DFT results

- OsTlCl<sub>6</sub> (space group No. 166): LDA (remark: doubtful: it includes the strain energy of another functional's geometry) heat of formation -0.97 eV/atom
- RbTiSe<sub>2</sub> (space group No. 15): PBEsol heat of formation -1.16 eV/atom
- CuAlF<sub>4</sub> (space group No. 215): LDA heat of formation -2.60 eV/atom
- Zr3TiSe8 (space group Cmmm): PBEsol heat of formation -1.13 eV/atom
- In<sub>5</sub>SbAs<sub>4</sub> (space group No. 139): HSE06 (remark: doubtful: it includes the strain energy of another functional's geometry) heat of formation -0.05 eV/atom
- Na<sub>2</sub>InAlSe<sub>4</sub> (space group No. 82): PET-OMAD-S+D3(BJ) (machine-learned potential) (remark: doubtful: it relaxed to a cell whose proportions differ from the given one's by over 8%) heat of formation -0.84 eV/atom
- CdAg<sub>3</sub> (space group No. 194): vdW-DF2 heat of formation -0.01 eV/atom
- GeSi<sub>7</sub>C<sub>2</sub> (space group No. 44): rMS-RPBEl heat of formation 0.19 eV/atom
- U<sub>3</sub>As<sub>4</sub> (space group No. 220): r2SCAN heat of formation -1.10 eV/atom; vs experiment: formation enthalpy -720 kJ/mol (298 K)
- K2InGaSb2 (space group Cm): r2SCAN heat of formation -0.46 eV/atom
- MoAs (space group No. 63): LDA (remark: doubtful: it includes the strain energy of another functional's geometry) heat of formation -0.21 eV/atom
- BeHgZnS<sub>3</sub> (space group No. 44): MACE-MPA-0 (machine-learned potential) heat of formation -0.61 eV/atom